Task: estimate the rev-vdW-DF2//r2SCAN+rVV10 result for the reaction OH* + OctPO3H2 → C8H18O3P* + H2O (with further changes of bonds; OctPO3H2 = octylphosphonic acid) on a-HfO2 with a surface OH coverage of 6.7 per nm² (cell footprint 2.39 nm²) (remark: not checked against measurements; one patch of a glass that a learned potential made; other bonds change too).
Answer: ΔE_rxn (separated reactants → separated products) -2.25 eV